When Ti2Cr2AlC3 in P63/mmc is calculated with DFT (r2SCAN) (remark: metallic, and in good metals electrons carry most of the heat), the B/G ratio is 1.29, the compressional wave velocity is 8.67 km/s, the transverse speed of sound is 5.35 km/s, the average acoustic velocity is 5.90 km/s, the Debye characteristic temperature is 790 K and the κ_L,min is 2.2 W m-1 K-1.
We ran DFT (r2SCAN) on Au3CuLa4 in Pmm2 (remark: metallic, and in good metals electrons carry most of the heat) and found that its B/G ratio is 4.28, its compressional wave velocity is 3.04 km/s, its transverse speed of sound is 1.28 km/s, its average acoustic velocity is 1.45 km/s, its Debye characteristic temperature is 144 K and its κ_L,min is 0.35 W m-1 K-1.
We ran DFT (r2SCAN) on Pd13Se2 in P-1 (remark: metallic, and in good metals electrons carry most of the heat) and found that its B/G ratio is 5.67, its compressional wave velocity is 3.95 km/s, its transverse speed of sound is 1.49 km/s, its average acoustic velocity is 1.69 km/s, its Debye characteristic temperature is 202 K and its κ_L,min is 0.62 W m-1 K-1.
When AgBa6Pd2Rh in R3 is calculated with DFT (r2SCAN) (remark: metallic, and in good metals electrons carry most of the heat), the B/G ratio is 2.21, the compressional wave velocity is 2.43 km/s, the transverse speed of sound is 1.29 km/s, the average acoustic velocity is 1.44 km/s, the Debye characteristic temperature is 126 K and the κ_L,min is 0.24 W m-1 K-1.
When Ge2SnYb2 in P4/mbm is calculated with DFT (r2SCAN) (remark: metallic, and in good metals electrons carry most of the heat), the B/G ratio is 1.82, the compressional wave velocity is 3.42 km/s, the transverse speed of sound is 1.92 km/s, the average acoustic velocity is 2.14 km/s, the Debye characteristic temperature is 224 K and the κ_L,min is 0.50 W m-1 K-1.
We ran DFT (r2SCAN) on Al3RuTi2 in P63/mmc (remark: metallic, and in good metals electrons carry most of the heat) and found that its B/G ratio is 1.53, its compressional wave velocity is 7.51 km/s, its transverse speed of sound is 4.44 km/s, its average acoustic velocity is 4.92 km/s, its Debye characteristic temperature is 589 K and its κ_L,min is 1.5 W m-1 K-1.
We ran r²SCAN+rVV10 on BiF6O2 in P-1 and found that its B/G ratio is 1.95, its compressional wave velocity is 2.61 km/s, its transverse speed of sound is 1.44 km/s, its average acoustic velocity is 1.61 km/s, its Debye characteristic temperature is 201 K and its κ_L,min is 0.54 W m-1 K-1.
We ran DFT (r2SCAN) on ErKO2 in R-3m and found that its B/G ratio is 1.61, its compressional wave velocity is 5.21 km/s, its transverse speed of sound is 3.04 km/s, its average acoustic velocity is 3.37 km/s, its Debye characteristic temperature is 402 K and its κ_L,min is 1.0 W m-1 K-1.
When RhSF in P21/c is calculated with DFT (r2SCAN), the B/G ratio is 2.89, the compressional wave velocity is 5.46 km/s, the transverse speed of sound is 2.65 km/s, the average acoustic velocity is 2.98 km/s, the Debye characteristic temperature is 364 K and the κ_L,min is 1.0 W m-1 K-1.
We ran DFT (r2SCAN) on LaMn2Si2Y in P4mm (remark: metallic, and in good metals electrons carry most of the heat) and found that its B/G ratio is 1.40, its compressional wave velocity is 5.23 km/s, its transverse speed of sound is 3.16 km/s, its average acoustic velocity is 3.50 km/s, its Debye characteristic temperature is 379 K and its κ_L,min is 0.85 W m-1 K-1.
We ran r²SCAN+U on Sr2CrHfO6 in I4/m and found that its B/G ratio is 1.71, its compressional wave velocity is 6.85 km/s, its transverse speed of sound is 3.93 km/s, its average acoustic velocity is 4.36 km/s, its Debye characteristic temperature is 561 K and its κ_L,min is 1.5 W m-1 K-1.
We ran DFT (r2SCAN) on La5Ag4Sn in P4/mmm (remark: metallic, and in good metals electrons carry most of the heat) and found that its B/G ratio is 4.32, its compressional wave velocity is 3.12 km/s, its transverse speed of sound is 1.31 km/s, its average acoustic velocity is 1.48 km/s, its Debye characteristic temperature is 145 K and its κ_L,min is 0.34 W m-1 K-1.
We ran r²SCAN+rVV10 on NbS3SeW in Pm (remark: metallic, and in good metals electrons carry most of the heat) and found that its B/G ratio is 1.54, its compressional wave velocity is 3.98 km/s, its transverse speed of sound is 2.34 km/s, its average acoustic velocity is 2.60 km/s, its Debye characteristic temperature is 288 K and its κ_L,min is 0.67 W m-1 K-1.
When B4MgRu3 in Cmcm is calculated with DFT (r2SCAN) (remark: metallic, and in good metals electrons carry most of the heat), the B/G ratio is 1.79, the compressional wave velocity is 7.72 km/s, the transverse speed of sound is 4.37 km/s, the average acoustic velocity is 4.86 km/s, the Debye characteristic temperature is 665 K and the κ_L,min is 1.9 W m-1 K-1.
When CrF6Zn2 in P21/c is calculated with r²SCAN+U, the B/G ratio is 2.50, the compressional wave velocity is 4.57 km/s, the transverse speed of sound is 2.33 km/s, the average acoustic velocity is 2.62 km/s, the Debye characteristic temperature is 335 K and the κ_L,min is 0.95 W m-1 K-1.
We ran DFT (r2SCAN) on Bi2CuO4 in I4cm and found that its B/G ratio is 1.64, its compressional wave velocity is 3.22 km/s, its transverse speed of sound is 1.87 km/s, its average acoustic velocity is 2.08 km/s, its Debye characteristic temperature is 248 K and its κ_L,min is 0.62 W m-1 K-1.
We ran DFT (r2SCAN) on Na4PuO4(OH)3·2H2O in P-1 and found that its B/G ratio is 2.31, its compressional wave velocity is 4.03 km/s, its transverse speed of sound is 2.11 km/s, its average acoustic velocity is 2.36 km/s, its Debye characteristic temperature is 317 K and its κ_L,min is 0.94 W m-1 K-1.
When CaLa5Zn6 in Cmmm is calculated with DFT (r2SCAN) (remark: metallic, and in good metals electrons carry most of the heat), the B/G ratio is 1.91, the compressional wave velocity is 3.65 km/s, the transverse speed of sound is 2.03 km/s, the average acoustic velocity is 2.26 km/s, the Debye characteristic temperature is 227 K and the κ_L,min is 0.49 W m-1 K-1.
When RbKGeSeS2 in C2/m is calculated with r²SCAN+rVV10, the B/G ratio is 2.22, the compressional wave velocity is 3.16 km/s, the transverse speed of sound is 1.67 km/s, the average acoustic velocity is 1.87 km/s, the Debye characteristic temperature is 180 K and the κ_L,min is 0.38 W m-1 K-1.
When CuInSe3Ti in P21/m is calculated with DFT (r2SCAN), the B/G ratio is 1.99, the compressional wave velocity is 3.28 km/s, the transverse speed of sound is 1.80 km/s, the average acoustic velocity is 2.01 km/s, the Debye characteristic temperature is 212 K and the κ_L,min is 0.48 W m-1 K-1.
When Ca2CoO5Pd in Cmc21 is calculated with r²SCAN+U, the B/G ratio is 2.43, the compressional wave velocity is 6.02 km/s, the transverse speed of sound is 3.10 km/s, the average acoustic velocity is 3.47 km/s, the Debye characteristic temperature is 457 K and the κ_L,min is 1.3 W m-1 K-1.
When F6SnZn2 in P-31m is calculated with DFT (r2SCAN), the B/G ratio is 3.35, the compressional wave velocity is 4.73 km/s, the transverse speed of sound is 2.19 km/s, the average acoustic velocity is 2.46 km/s, the Debye characteristic temperature is 304 K and the κ_L,min is 0.87 W m-1 K-1.
We ran DFT (r2SCAN) on S2Se2V3 in C2/m and found that its B/G ratio is 1.36, its compressional wave velocity is 5.52 km/s, its transverse speed of sound is 3.36 km/s, its average acoustic velocity is 3.71 km/s, its Debye characteristic temperature is 420 K and its κ_L,min is 0.98 W m-1 K-1.
When Au4LaSn12 in Im-3 is calculated with DFT (r2SCAN) (remark: metallic, and in good metals electrons carry most of the heat), the B/G ratio is 2.59, the compressional wave velocity is 3.53 km/s, the transverse speed of sound is 1.78 km/s, the average acoustic velocity is 2.00 km/s, the Debye characteristic temperature is 201 K and the κ_L,min is 0.45 W m-1 K-1.
We ran DFT (r2SCAN) on La5O12Pd2 in C2/m and found that its B/G ratio is 2.60, its compressional wave velocity is 5.71 km/s, its transverse speed of sound is 2.88 km/s, its average acoustic velocity is 3.23 km/s, its Debye characteristic temperature is 387 K and its κ_L,min is 1.0 W m-1 K-1.
When Al2HfRu3 in P4/mmm is calculated with DFT (r2SCAN) (remark: metallic, and in good metals electrons carry most of the heat), the B/G ratio is 2.02, the compressional wave velocity is 5.89 km/s, the transverse speed of sound is 3.22 km/s, the average acoustic velocity is 3.59 km/s, the Debye characteristic temperature is 438 K and the κ_L,min is 1.2 W m-1 K-1.
When GaIr2Mg2 in Immm is calculated with DFT (r2SCAN) (remark: metallic, and in good metals electrons carry most of the heat), the B/G ratio is 2.42, the compressional wave velocity is 4.48 km/s, the transverse speed of sound is 2.31 km/s, the average acoustic velocity is 2.59 km/s, the Debye characteristic temperature is 301 K and the κ_L,min is 0.77 W m-1 K-1.
We ran DFT (r2SCAN) on Fe2NNb4 in Fd-3m (remark: metallic, and in good metals electrons carry most of the heat) and found that its B/G ratio is 1.92, its compressional wave velocity is 6.57 km/s, its transverse speed of sound is 3.64 km/s, its average acoustic velocity is 4.06 km/s, its Debye characteristic temperature is 498 K and its κ_L,min is 1.3 W m-1 K-1.
We ran DFT (r2SCAN) on zircon-type O4VYb and found that its B/G ratio is 2.70, its compressional wave velocity is 5.92 km/s, its transverse speed of sound is 2.95 km/s, its average acoustic velocity is 3.31 km/s, its Debye characteristic temperature is 420 K and its κ_L,min is 1.2 W m-1 K-1.
We ran DFT (r2SCAN) on CGe2La2Mn2 in C2/m (remark: metallic, and in good metals electrons carry most of the heat) and found that its B/G ratio is 1.46, its compressional wave velocity is 4.86 km/s, its transverse speed of sound is 2.90 km/s, its average acoustic velocity is 3.21 km/s, its Debye characteristic temperature is 355 K and its κ_L,min is 0.82 W m-1 K-1.
When BaF8Sr2V in P2/m is calculated with r²SCAN+U, the B/G ratio is 2.35, the compressional wave velocity is 4.95 km/s, the transverse speed of sound is 2.58 km/s, the average acoustic velocity is 2.88 km/s, the Debye characteristic temperature is 341 K and the κ_L,min is 0.89 W m-1 K-1.
When F6GeLi2 in P42/mnm is calculated with DFT (r2SCAN), the B/G ratio is 1.68, the compressional wave velocity is 5.38 km/s, the transverse speed of sound is 3.10 km/s, the average acoustic velocity is 3.44 km/s, the Debye characteristic temperature is 473 K and the κ_L,min is 1.4 W m-1 K-1.